{"formula": "Mo1 Nb1 S2 Se2", "sg": "R3m", "xc": "GFN1-xTB (tight binding)", "volume [Å³/atom]": 17.7}
{"formula": "Ba1 Ir1 O4 Sr1", "sg": "I4mm", "case": "+1.6% isotropic strain within the (001) plane", "xc": "GGA-PBEsol", "volume [Å³/atom]": 14.7}